Computed values

Calculations on the reaction Ir(acac)(CO)2(g) + 15/4 O2(g) → Ir(s) + 3 CO2(g) + 4 CO(g) + 2 H2(g) + 3/2 H2O(g) (acac: acetylacetonate) with CCSD(T) with measured sublimation enthalpies yield a reaction enthalpy at 298 K of -13.71 eV.
Calculations on the reaction MoHCp(CO)3(g) + 10 N2O(g) → Mo(s) + 5 CO2(g) + 3 CO(g) + 3 H2(g) + 10 N2(g) with CCSD(T) with measured sublimation enthalpies yield a reaction enthalpy at 298 K of -29.29 eV.
With CCSD(T) with measured sublimation enthalpies, we obtain for the reaction RuOF4(g) + 3 HCOOH(g) → Ru(s) + 3 CO2(g) + H2O(g) + 4 HF(g) a reaction enthalpy at 298 K of -6.89 eV.
With CCSD(T) with measured sublimation enthalpies and rev-vdW-DF2's formation energy of the solid, we obtain for the reaction Ru(dmbd)(CO)3(g) + 3 [AlH(CH3)2]2(g) → RuAl6(s) + dmbd(g) + 3 CO(g) + 6 CH3(g) + 6 CH4(g) (dmbd: 2,3-dimethylbutadiene) a reaction enthalpy at 298 K of 8.17 eV.
Calculations on the reaction Ni(dmap)2(g) + 2 SiH3N(CH3)2(g) → NiSi2(s) + CH3N(CH3)CH2C(CH3)O(g) + CH3CHCH2(g) + 3 CH3NCH2(g) + 4 H2(g) + H2O(g) (dmap: 1-dimethylamino-2-propoxide) with CCSD(T) with measured sublimation enthalpies and rev-vdW-DF2's formation energy of the solid yield a reaction enthalpy at 298 K of 2.93 eV.
Calculations on the reaction MoH2Cp2(g) + 7 SiHCl3(g) → MoSi2(s) + 5 SiCl4(g) + 5 C2H2(g) + 4 H2(g) + HCl(g) with ωB97M-V with measured sublimation enthalpies and rev-vdW-DF2's formation energy of the solid (remark: this method missed its lab check) yield a reaction enthalpy at 298 K of 8.48 eV.
Calculations on TiSi2(s) formation via TiF4(g) + 12 SiH2Cl2(g) → TiSi2(s) + 8 SiHCl3(g) + 2 SiF2(g) + 8 H2(g) with CCSD(T) with measured sublimation enthalpies and rev-vdW-DF2's formation energy of the solid yield a reaction enthalpy at 298 K of 0.34 eV.
With ωB97M(2) with measured sublimation enthalpies and rev-vdW-DF2's formation energy of the solid, we obtain for the reaction Co(acac)2(g) + AlI3(g) → CoAl(s) + 2 CH3CHCH2(g) + 11/3 CO(g) + 3/2 I2(g) + 1/3 CH4(g) + 1/3 H2O(g) (acac: acetylacetonate) (remark: the same calculation in ωB97M-V missed its lab check) a reaction enthalpy at 298 K of 5.05 eV.
Calculations on the deposition reaction RhH(PF3)4 + AlH(CH3)2 → RhAl + 4 PF3 + 2 CH4 (solid RhAl, all other species gaseous) with CCSD(T) with measured sublimation enthalpies and rev-vdW-DF2's formation energy of the solid yield a reaction enthalpy at 298 K of -1.85 eV.
With CCSD(T) with measured sublimation enthalpies, we obtain for the reaction Rh(acac)(cod)(g) + 1/18 (CH3)3CNH2(g) → Rh(s) + 25/18 CH3CCH(g) + CH2CO(g) + 3 C2H4(g) + 1/18 HCN(g) + CO(g) (acac: acetylacetonate, cod: 1,5-cyclooctadiene) a reaction enthalpy at 298 K of 5.64 eV.
With ωB97M(2) with measured sublimation enthalpies and rev-vdW-DF2's formation energy of the solid, we obtain for the reaction 2 Ni(dmap)2(g) + SiH3N(CH3)2(g) → Ni2Si(s) + 4 CH3N(CH3)CH2C(CH3)O(g) + CH3NCH2(g) + 4 H2(g) (dmap: 1-dimethylamino-2-propoxide) (remark: the same calculation in ωB97M-V missed its lab check) a reaction enthalpy at 298 K of 2.88 eV.
With ωB97M(2) with measured sublimation enthalpies and rev-vdW-DF2's formation energy of the solid, we obtain for the reaction 3 Mo(CO)6(g) + 1/2 Si2H6(g) → Mo3Si(s) + 18 CO(g) + 3/2 H2(g) (remark: the same calculation in ωB97M-V missed its lab check) a reaction enthalpy at 298 K of 7.60 eV.
With ωB97M(2) with measured sublimation enthalpies and rev-vdW-DF2's formation energy of the solid, we obtain for CoSi2(s) formation via Co(CO)4(g) + 2 SiH3N(CH3)2(g) → CoSi2(s) + 2 HN(CH3)2(g) + 4 CO(g) + 2 H2(g) (remark: the same calculation in ωB97M-V missed its lab check) a reaction enthalpy at 298 K of 1.86 eV.
Calculations on the reaction 2 Rh(C2H4)2Cp(g) + 9 AlH3(N(CH3)3)(g) → Rh2Al9(s) + 2 CpH(g) + 9 N(CH3)3(g) + 4 C2H4(g) + 25/2 H2(g) with CCSD(T) with measured sublimation enthalpies and rev-vdW-DF2's formation energy of the solid yield a reaction enthalpy at 298 K of -4.07 eV.
With ωB97M(2) with measured sublimation enthalpies and rev-vdW-DF2's formation energy of the solid, we obtain for the reaction 3/2 [RhCl3]2(g) + 17/6 Si3H8(g) → Rh3Si4(s) + 9/2 SiCl2(g) + 34/3 H2(g) (remark: the same calculation in ωB97M-V missed its lab check) a reaction enthalpy at 298 K of -13.54 eV.
Calculations on the reaction Ta(N(CH3)2)5(g) + 49/2 SiH2Cl2(g) → TaSi2(s) + 4 SiHCl3(g) + 37/2 SiCl2(g) + 10 H2(g) + 10 CH4(g) + 5 NH3(g) with ωB97M-V with measured sublimation enthalpies and rev-vdW-DF2's formation energy of the solid (remark: this method missed its lab check) yield a reaction enthalpy at 298 K of 16.38 eV.
With ωB97M-V with measured sublimation enthalpies and rev-vdW-DF2's formation energy of the solid, we obtain for the reaction Ta(N(CH3)2)5(g) + 3 Al(C2H5)3(g) → Al3Ta(s) + 5 CH3NCH2(g) + 9/2 C2H4(g) + 9/2 C2H6(g) + 5/2 H2(g) (remark: this method missed its lab check) a reaction enthalpy at 298 K of 5.78 eV.
With ωB97M-V with measured sublimation enthalpies and rev-vdW-DF2's formation energy of the solid, we obtain for the reaction RuCp2(g) + [AlH(CH3)2]3(g) → RuAl(s) + 2 Al(CH3)3(g) + 2 CpH(g) + 1/2 H2(g) (remark: this method missed its lab check) a reaction enthalpy at 298 K of 0.10 eV.
Calculations on the reaction W((CH3)3CN)2(N(CH3)2)2(g) + 2/3 Si3H8(g) → WSi2(s) + 2 CH3C(CH2)CH3(g) + 2 CH3NCH2(g) + 5/3 H2(g) + 2 NH3(g) with ωB97M-V with measured sublimation enthalpies and rev-vdW-DF2's formation energy of the solid (remark: this method missed its lab check) yield a reaction enthalpy at 298 K of 0.18 eV.
Calculations on the reaction Ti(CH3CH(CH3)O)4(g) + 5 Al(CH3)3(g) → TiAl(s) + 4 Al(CH3CH(CH3)O)(CH3)2(g) + 7/3 CH3CCH(g) + 35/6 H2(g) with ωB97M-V with measured sublimation enthalpies and rev-vdW-DF2's formation energy of the solid (remark: this method missed its lab check) yield a reaction enthalpy at 298 K of 5.44 eV.